Computed values

1. clean W(110), reaction Si2Cl6 → Si(SiCl3)Cl2* + Cl* at a full inhibitor layer of butanethiol (bound by BuSH → C4H9* + S* + ½ H2; 2.7 per nm²), 1.48 nm² cell: optB88-vdW//r2SCAN+rVV10 (remark: not checked against measurements; from a constrained structure, not a true saddle; the true top may be higher) energy of the transition state with respect to the separated reactants -0.40 eV, activation barrier relative to the adsorbed state 0.46 eV, transition-state destabilization by the inhibitor (positive if raised), inhibited minus uninhibited surface at their respective best sites 0.17 eV
2. OH-terminated amorphous SiO2 (4.1 OH nm⁻²), reaction O-H* + HfCp(OMe)3 → O-Hf(OMe)3* + CpH (HfCp(OMe)3 = (cyclopentadienyl)trimethoxohafnium), 1.45 nm² cell: HSE06-D3(BJ)//r2SCAN+rVV10 (remark: r2SCAN+rVV10 missed its lab check on barriers; one patch of a glass that a learned potential made; the reference surface relaxed to a lower form; the slab has a lower form) energy of the transition state with respect to the separated reactants -0.25 eV
3. clean Ru(0001), reaction [C4H9S]* + HfCp(OMe)3 → OMe* + [C4H9S]Hf(C5H5)(OMe)2 (HfCp(OMe)3 = (cyclopentadienyl)trimethoxohafnium) at a full inhibitor layer of butanethiol (bound by BuSH → C4H9S* + ½ H2; 5.7 per nm²), less one molecule per cell,, 1.57 nm² cell: rev-vdW-DF2//r2SCAN+rVV10 (remark: not checked against measurements; from a constrained structure, not a true saddle; the true top may be higher) energy of the transition state with respect to the separated reactants 2.67 eV, activation barrier relative to the adsorbed state 3.21 eV
4. amorphous Al2O3 with 7.2 OH per nm², reaction O-H* + MoF6 → O-MoF5* + HF at a full inhibitor layer of bis(dimethylamino)dimethylsilane (bound by SiMe2(NMe2)2 + H* → SiC4H12N* + C2H7N; 1.8 per nm²), 1.11 nm² cell: HSE06-D3(BJ)//r2SCAN+rVV10 (remark: not checked against measurements; its electronic state is in doubt; one patch of a glass that a learned potential made; the slab has a lower form; the top may be a constrained point on the way into the layer) energy of the transition state with respect to the separated reactants 0.10 eV, transition-state destabilization by the inhibitor (positive if raised), inhibited minus uninhibited surface at their respective best sites 1.36 eV
5. bare Mo(110), reaction Mo(CO)6 → Mo(CO)5* + CO* at a full inhibitor layer of trimethoxy(propyl)silane (bound by Si(nPr)(OMe)3 → SiC5H13O2* + CH2O* + ½ H2; 2.0 per nm²), 1.54 nm² cell: r2SCAN+rVV10 (remark: not checked against measurements; from a constrained structure, not a true saddle; other bonds change too; the inhibitors move aside, over an unknown barrier; the top may be a constrained point on the way into the layer) energy of the transition state with respect to the separated reactants 0.28 eV, transition-state destabilization by the inhibitor (positive if raised), inhibited minus uninhibited surface at their respective best sites 5.59 eV
6. OH-terminated amorphous HfO2 (6.7 OH nm⁻²), reaction [C5H9O2]* + HfCp(NMe2)3 → NMe2* + [C5H9O2]Hf(C5H5)(NMe2)2* (HfCp(NMe2)3 = (cyclopentadienyl)tris(dimethylamido)hafnium) at a full inhibitor layer of pivalic acid (bound by tBuCOOH + OH* → C5H9O2* + H2O; 3.3 per nm²), less one molecule per cell,, 1.19 nm² cell: HSE06-D3(BJ)//r2SCAN+rVV10 (remark: not checked against measurements; an unconfirmed saddle; one patch of a glass that a learned potential made) energy of the transition state with respect to the separated reactants 0.85 eV, activation barrier relative to the adsorbed state 2.01 eV
7. amorphous Si3N4, surface groups: 4.3 NH2/nm² + 4.3 NH/nm², reaction [CH3O3S]* + Ru(tmm)(CO)3 → [CH3O3S]Ru(tmm)(CO)2* + CO (Ru(tmm)(CO)3 = tricarbonyl(trimethylenemethane)ruthenium) at a full inhibitor layer of methanesulfonic acid (bound by MeSO3H + NH2* → CH3SO3* + NH3; 3.4 per nm²), 1.16 nm² cell: optB88-vdW//r2SCAN+rVV10 (remark: not checked against measurements; an unconfirmed saddle; its edge-sharing tetrahedra may be unusually reactive; one patch of a glass that a learned potential made; the slab has a lower form) energy of the transition state with respect to the separated reactants 1.08 eV, activation barrier relative to the adsorbed state 1.89 eV
8. clean TiN(100) surface, reaction ZrCl4 → ZrCl3* + Cl* at a full inhibitor layer of butanethiol (bound by BuSH → C4H9S* + ½ H2; 5.6 per nm²), less one molecule per cell,, 1.78 nm² cell: rev-vdW-DF2//r2SCAN+rVV10 (remark: not checked against measurements; an unconfirmed saddle; the inhibitors move aside, over an unknown barrier; the reference layer relaxed to a lower form) energy of the transition state with respect to the separated reactants 1.02 eV, transition-state destabilization by the inhibitor (positive if raised), inhibited minus uninhibited surface at their respective best sites 2.99 eV
9. clean Cu(111), reaction [C6H3N3]H* + RuO4 → [C6H3N3]ORuO2(OH)* at a full inhibitor layer of benzotriazole (bound by benzotriazole → C6H4N3* + ½ H2; 4.7 per nm²), 1.48 nm² cell: optB88-vdW//r2SCAN+rVV10 (remark: not checked against measurements; from a constrained structure, not a true saddle) energy of the transition state with respect to the separated reactants 0.12 eV